When SbTe₄ (space group P2₁/m) is calculated with r2SCAN, the rms Fermi velocity is 10.69 10⁵ m/s, the a-axis plasma frequency is 4.96 eV, the b-axis plasma frequency is 5.93 eV and the c-axis plasma energy ħω_p is 6.31 eV.

We ran r2SCAN+rVV10 on GaAl₂Si₂As₃ (space group R3m) and found that its rigidity modulus is 50 GPa and its elastic modulus is 124 GPa.

When AlGe₂Si₂As (space group P3m1) is calculated with r2SCAN+rVV10, the rigidity modulus is 56 GPa and the elastic modulus is 136 GPa.

We ran PBEsol on Hf₃SnO₈ (space group P4̄3m) (remark: without LO-TO splitting) and found that its ω_max(Γ) is 709 1/cm.